{"compound": "Al4BNP4", "space_group": "R3m", "method": "PET-OMAD-S (machine-learned potential)", "formation energy [eV/atom]": -0.44}
{"compound": "V4NbB4", "space_group": "I4/m", "system": "at the lattice parameters of V4NbC4", "method": "r²SCAN", "calculated bandgap [eV]": 0.00}
{"compound": "Ag2InGaGeO6", "space_group": "C2", "method": "HSE06", "Γ-point frequency of the computational cell's topmost phonon branch [cm-1]": 661.4, "energy relative to the composition-weighted average of Ag2In2GeO6 and Ag2Ga2GeO6 in their C2/m forms [meV per atom]": 14.52}
{"compound": "Sn2SeS3", "space_group": "R-3m", "system": "+2.4% biaxial strain in (0001), no Poisson relaxation", "method": "SCAN+rVV10", "elastic strain energy [meV per atom]": 9.584, "mean biaxial stress (tension positive) [GPa]": 2.538}